formula  symmetry  case  measured  method  remark  result
trigonal CoPdCu  P-3m1  -  -  PBE  -  DOS within ~0.2 eV of E_F 0.934 states/eV per atom; spin polarization P close to the Fermi level -62.45 %; maximum spin magnetic moment on a single atom 1.741 Bohr magnetons
AuTlH4  Cmmm  -  -  r2SCAN+rVV10  -  DOS within ~0.2 eV of E_F 0.078 states/eV per atom
1T-VTe2  -  -  -  PBE  -  DOS within ~0.2 eV of E_F 0.684 states/eV per atom; spin polarization P close to the Fermi level 1.66 %; maximum spin magnetic moment on a single atom 0.675 Bohr magnetons
cubic LuIn3  Pm-3m  -  -  LDA  -  DOS within ~0.2 eV of E_F 0.429 states/eV per atom
Ni4GeSi3  Amm2  -  -  r2SCAN  -  DOS within ~0.2 eV of E_F 0.275 states/eV per atom
tetragonal BaPbNb2O6  P4mm  +1% (001) biaxial strain  -  PBEsol  -  DOS within ~0.2 eV of E_F 0.296 states/eV per atom; mean in-plane stress σ_∥ (positive = tensile) 3.526 GPa
tetragonal ordered Sn0.3Si0.7  I-4m2  under uniaxial strain of +1.5% in the [001] direction  -  r2SCAN  -  DOS within ~0.2 eV of E_F 0.109 states/eV per atom; strain energy E_s 1.619 meV per atom; longitudinal stress in uniaxial tension (+) or compression (−) 1.489 GPa
epsilon-FeSi-type NiSi  -  under uniaxial strain of -1.5% in the [111] direction  -  LDA  doubtful: the average over energy may be far from the value at the Fermi level itself, and can even change the other way  DOS within ~0.2 eV of E_F 0.338 states/eV per atom
monoclinic VSnS4  P2/m  -  -  PBE+D3(BJ)  -  DOS within ~0.2 eV of E_F 0.446 states/eV per atom; spin polarization P close to the Fermi level 58.80 %; maximum spin magnetic moment on a single atom 0.798 Bohr magnetons
trigonal Ge5C  P3m1  -  -  PBEsol  -  DOS within ~0.2 eV of E_F 0.103 states/eV per atom
tetragonal LaAu2Si2  I4/mmm  -  -  r2SCAN  -  DOS within ~0.2 eV of E_F 0.263 states/eV per atom
orthorhombic PtNi3  Pmmm  under uniaxial strain of +0.8% in the [010] direction  -  PBE  -  DOS within ~0.2 eV of E_F 1.540 states/eV per atom; spin polarization P close to the Fermi level -69.43 %; maximum spin magnetic moment on a single atom 0.676 Bohr magnetons
hexagonal AuCuV2Se4  P-6m2  P = 15 GPa  -  PBEsol+SOC  -  DOS within ~0.2 eV of E_F 0.405 states/eV per atom
monoclinic Ag3In3Bi2  Pm  -1% (001) biaxial strain  -  PBEsol  -  DOS within ~0.2 eV of E_F 0.384 states/eV per atom; strain energy E_s 0.333 meV per atom; mean in-plane stress σ_∥ (positive = tensile) -0.263 GPa
trigonal Ta2Nb4C3  P-3m1  under uniaxial strain of +0.75% in the [1-100] direction  -  PBE  doubtful  DOS within ~0.2 eV of E_F 0.337 states/eV per atom
tetragonal Sr2TiCrO6  P4/mmm  -  -  PBE+U  -  DOS within ~0.2 eV of E_F 0.385 states/eV per atom; spin polarization P close to the Fermi level 93.39 %; maximum spin magnetic moment on a single atom 1.905 Bohr magnetons
tetragonal Sc6AlB2Sb  P4/mmm  -  -  PBEsol  -  DOS within ~0.2 eV of E_F 0.344 states/eV per atom
rhombohedral ordered Hf0.2Zr0.8N  R-3m  biaxially strained by +2% in the (0001) plane, cell otherwise fixed  -  LDA  -  DOS within ~0.2 eV of E_F 0.353 states/eV per atom
tetragonal Re2Al  I4/mmm  -  -  SCAN  -  DOS within ~0.2 eV of E_F 0.458 states/eV per atom; mean Fermi speed 4.800 10⁵ m/s
face-centered cubic Pd  -  -  shear modulus = 43.44 GPa (fcc (A1)), Young's modulus = 117 GPa (99.5% purity), C11 = 224.5 GPa (single crystal), C12 = 171 GPa (fcc, single crystal)  AM05  -  DOS within ~0.2 eV of E_F 2.129 states/eV per atom; mean Fermi speed 2.998 10⁵ m/s; Voigt–Reuss–Hill shear modulus 55.54 GPa; VRH Young's modulus 152.9 GPa; elastic stiffness constant C11 249.1 GPa; elastic stiffness constant C12 186.2 GPa
orthorhombic Sr2TaO2S2  Imm2  -  -  vdW-DF-C09  -  DOS within ~0.2 eV of E_F 0.375 states/eV per atom
Pt5Rh3  I4/mmm  -  -  LDA  -  DOS within ~0.2 eV of E_F 1.705 states/eV per atom
trigonal TiHfCN  P3m1  -  -  LDA (VWN)  -  DOS within ~0.2 eV of E_F 0.570 states/eV per atom; mean Fermi speed 3.181 10⁵ m/s
orthorhombic ScSbSeTe2  Imm2  -  -  PBE  -  DOS within ~0.2 eV of E_F 0.466 states/eV per atom
rhombohedral PdAu  R-3m  under uniaxial strain of +1.2% in the [1-100] direction  -  PBE  doubtful: the average over energy may be far from the value at the Fermi level itself, and can even change the other way  DOS within ~0.2 eV of E_F 0.664 states/eV per atom
Cd3SnS2Te2  P4/mmm  at 1 GPa  -  LDA  -  DOS within ~0.2 eV of E_F 0.213 states/eV per atom
cubic CoAl  P213  -  CoAl (B2, Pm-3m): Young's modulus = 294 GPa  PBEsol  -  DOS within ~0.2 eV of E_F 0.776 states/eV per atom; Voigt–Reuss–Hill shear modulus 91.72 GPa; VRH Young's modulus 234.9 GPa; elastic stiffness constant C11 315.4 GPa; elastic stiffness constant C12 110.1 GPa; elastic stiffness constant C44 85.07 GPa
K2NCl  P-6m2  -  -  PBE  -  DOS within ~0.2 eV of E_F 0.747 states/eV per atom
KFeSe2  C2/c  -3% biaxial strain in the (001) plane  unstrained KFeSe2 (C2/c): ordered moment = 3 μB (for Fe, moment perpendicular to chain)  PBE  not the ground state  DOS within ~0.2 eV of E_F 0.436 states/eV per atom; spin polarization P close to the Fermi level 41.61 %; maximum spin magnetic moment on a single atom 2.437 Bohr magnetons; strain energy E_s 5.932 meV per atom; mean in-plane stress σ_∥ (positive = tensile) -1.144 GPa
monoclinic SnSi3C2Ge2  Pm  +0.8% (010) biaxial strain  -  PBEsol  -  DOS within ~0.2 eV of E_F 0.076 states/eV per atom; strain energy E_s 1.685 meV per atom; mean in-plane stress σ_∥ (positive = tensile) 2.061 GPa
hexagonal NbMoTe4  P-6m2  under uniaxial strain of -4.5% in the [11-20] direction  -  rVV10  -  DOS within ~0.2 eV of E_F 0.580 states/eV per atom; strain energy E_s 14.64 meV per atom; longitudinal stress in uniaxial tension (+) or compression (−) -3.514 GPa
tetragonal La2NiZnSb4  P-4m2  -  -  r2SCAN+rVV10  -  DOS within ~0.2 eV of E_F 0.317 states/eV per atom